DFT results

DFT-r2SCAN run on Rh7Zn intermetallic in Fm-3m, #225 finished: ω_p = 7.35 eV, square root of the mean-square Fermi velocity = 5.61 ×10⁵ m/s, product of electrical resistivity ρ and carrier mean free path λ = 5.44 ×10⁻¹⁶ Ω m²
DFT-r2SCAN run on Y7Co4InGe12 (yttrium cobalt indium germanide) in P4/m, #83 finished: volume = 18.6 A^3/atom
DFT-r2SCAN run on MgPtAl5 intermetallic in P4/mmm, #123 finished: distance between the nearest platinum and aluminum atoms = 2.54 Å, first-neighbor distance r(Al–Al) = 2.85 Å, distance between the nearest magnesium and aluminum atoms = 2.89 Å
DFT-r2SCAN run on Mg3Ni2PdIn3 intermetallic in P-62m, #189 finished: principal component of the electric field gradient at the magnesium site = -1.07 ×10²¹ V/m², magnesium electric field gradient (EFG) asymmetry parameter = 0.09, size of the Mg NMR quadrupolar coupling C_Q = 5.16 MHz, highest pure quadrupole resonance frequency of magnesium = 1.55 MHz, principal component of the electric field gradient at the nickel site = 1.47 ×10²¹ V/m², nickel electric field gradient (EFG) asymmetry parameter = 0.00
DFT-r2SCAN run on CaRhGa intermetallic in Pnma, #62 finished: mean Bader basin volume V_Bader of Ca = 13.6 Å^3, mean Bader basin volume V_Bader of Rh = 25.3 Å^3, mean Bader basin volume V_Bader of Ga = 18.9 Å^3
r2SCAN+U run on SrCu2GaF8 (strontium copper gallium fluoride) in P-1, #2 finished: magnetic moment on the copper atom = 0.42 Bohr magnetons
DFT-r2SCAN run on ErGa2 intermetallic in P6/mmm, #191 finished: C11 = 201 GPa, C12 = 67.3 GPa, C13 = 33.3 GPa, C33 = 127 GPa, C44 = 58.1 GPa
r2SCAN+rVV10 run on Ba7InSb2O2 in I4/mmm finished: volume = 34.7 A^3/atom
r2SCAN + spin-orbit coupling run on AgSO3F in C2/m, #12 finished: valence-band spin splitting = 0.00 meV, spin-splitting parameter α of the valence band = 0.00 eV Å, spin splitting of the conduction band = 0.00 meV, conduction-band spin-splitting coefficient α = 0.00 eV Å
r2SCAN+rVV10 run on Ba2SnTe3 in C2/c finished: distance between the nearest tin and tellurium atoms = 2.97 Å, distance between the nearest barium and tellurium atoms = 3.45 Å
DFT-r2SCAN run on ThCu2Sn2 intermetallic in P4/nmm, #129 finished: thorium 6d occupation number per atom = 2.9, Th 6d-band center vs. E_F (occupied states) = -2.85 eV, thorium 5f occupation number per atom = 0.5, Th 5f-band center vs. E_F (occupied states) = -1.76 eV, copper 3d occupation number per atom = 9.7, Cu 3d-band center vs. E_F (occupied states) = -3.79 eV
DFT-r2SCAN run on Nb2PdAu intermetallic in P4/mmm, #123 finished: density of states at the Fermi level = 0.63 per eV per atom
DFT-r2SCAN run on La2PdAl7 in P-4m2 finished: 5d-projected local density of states at the Fermi level per eV per lanthanum atom = 0.54, 4f-projected local density of states at the Fermi level per eV per lanthanum atom = 0.081, 4d-projected local density of states at the Fermi level per eV per palladium atom = 0.17, 3p-projected local density of states at the Fermi level per eV per aluminum atom = 0.21
DFT-r2SCAN run on CaHf4Pd5 intermetallic in P4/mmm, #123 finished: Im ε_inter at ħω = 3 eV = 5.1, Im ε_inter at ħω = 5 eV = 11
DFT-r2SCAN run on TiAl5 in P6322 finished: magnetic moment on the titanium atom = 0.86 Bohr magnetons
DFT-r2SCAN run on NiCN2 in P6_3/mmc, #194 finished: magnetic moment per atom = 0.00 Bohr magnetons per atom
r2SCAN shifted to the HSE06 gap run on NiCr2Se4 (nickel chromium selenide) in C2/m, #12 finished: refractive index nearly perpendicular to (100) at a wavelength of 589 nm = 2.80, refractive index for 589 nm light polarised parallel to the b-axis = 3.73, index of refraction at 589 nm for light polarized 9° from the c-axis = 3.92
r2SCAN+rVV10 run on C26H28CoN4O12 in P-1, #2 finished: C11 = 31.5 GPa, C12 = 26.8 GPa, C13 = 13.5 GPa, C22 = 34.3 GPa, C23 = 17.4 GPa, C33 = 43.6 GPa
DFT-HSE06 run on Na4UO5 (sodium uranium oxide) in I4/m, #87 finished: computed smallest valence-to-conduction band separation at the same k-point = 4.16 eV, computed electronic band gap E_g with SOC included = 3.74 eV, computed min. direct gap (incl. SOC) = 3.86 eV
DFT-r2SCAN run on ZrW2Fe9 in R-3m finished: mean Bader charge on zirconium atoms = 1.65 e, mean Bader charge on tungsten atoms = 0.19 e, mean Bader charge on iron atoms = -0.23 e
DFT-r2SCAN run on La2Ir3PdGe4 in P-4m2 finished: principal component of the electric field gradient at the lanthanum site = 5.24 ×10²¹ V/m², lanthanum electric field gradient (EFG) asymmetry parameter = 0.53, size of the La NMR quadrupolar coupling C_Q = 26.1 MHz, highest pure quadrupole resonance frequency of lanthanum = 5.43 MHz, principal component of the electric field gradient at the palladium site = 5.95 ×10²¹ V/m², palladium electric field gradient (EFG) asymmetry parameter = 0.00
DFT-r2SCAN run on Pd3Pt2Ga2 in C2/m finished: gallium 4p occupation number per atom = 2.1, Ga 4p-band center vs. E_F (occupied states) = -4.30 eV
DFT-r2SCAN run on CaPt2Zn9 in I41/amd finished: E_form = -0.42 eV per atom
DFT-r2SCAN run on KBe4P3 in P4/mmm finished: E(VB) − E(VB−1) = 0.00 eV